Computed values

1. atomic H adsorbed on Al/Co-terminated CoAl(110) precovered with 6.6 Al(CH3) per nm², simulation cell of 0.91 nm² in the surface plane: rev-vdW-DF2 Bader net charge Q_ads -0.38 e, adsorption-induced work function change -0.06 eV, highest harmonic wavenumber of the adsorbate 1110 cm-1
2. monoclinic hafnium dioxide, pair made of a tungsten substitutional on hafnium and a silicon substitutional on hafnium, charge 0, spin 1, about C1 symmetry, nucleus: Hf with 7 O at 2.07 to 2.30 Å, 3.33 Å from the atom with the most spin: DD-PBE0 on HSE06 geometries local spin population from Voronoi analysis 0.005 electrons
3. bixbyite scandium(III) oxide, oxygen-site vacancy, total magnetization (μB): 0 for q = 0, 1 for q = -1: HISS (remark: such values missed their lab check) relaxation energy in charge state 0, from the equilibrium geometry of charge state -1 0.87 eV, electron–phonon coupling strength (Huang–Rhys factor) in charge state 0, from the geometry of charge state -1 16, accepting-mode phonon energy ħΩ for charge state 0, along the 0/-1 configuration coordinate 47 meV, relaxation energy in charge state -1, from the equilibrium geometry of charge state 0 0.74 eV, electron–phonon coupling strength (Huang–Rhys factor) in charge state -1, from the geometry of charge state 0 14, accepting-mode phonon energy ħΩ for charge state -1, along the 0/-1 configuration coordinate 43 meV
4. F⁻-mediated splitting of Sn(OH)3-OSn(OH)3 (SnO2 model cluster) at its Sn–O bond under aqueous conditions, plus 3 explicit H2O, etchant conc. 1 M, route beginning with attachment of the incoming group to the metal: r2SCAN-D4/SMD//B3LYP-D4 (remark: this method missed its lab check; includes the metal's uptake of water; the metal may hold too few waters; forms with a further bridge, which can be much lower, were left out) relative Gibbs energy of TS1 (Sn-F bond forming and H transfer, 25 °C, separated reactants taken as zero) -75.9 kJ mol⁻¹, ΔG(INT) relative to isolated reactants (bond unbroken, new metal-bound group other than H₂O, T = 25 °C) -134.2 kJ mol⁻¹, Gibbs free energy of TS2 (Sn–O bond cleavage) relative to the separated reactants at 25 °C -85.5 kJ mol⁻¹